First-principles data

With HSEsol, we obtain for Cu3Rh2PtNi2 in Cm a net magnetic moment of 0.51 μB per atom.
Calculations on Cu5Co3Ti8 in #99 with DFT-LDA yield a net magnetic moment of 0.04 μB per atom.
Calculations on Hf2CoMg in F-43m with DFT (PBEsol) yield a net magnetic moment of 0.24 μB per atom.
Calculations on RhK2CsO2 in #139 (biaxially strained by +3% in the (001) plane) with hybrid DFT (HSE06) yield a net magnetic moment of 0.33 μB per atom.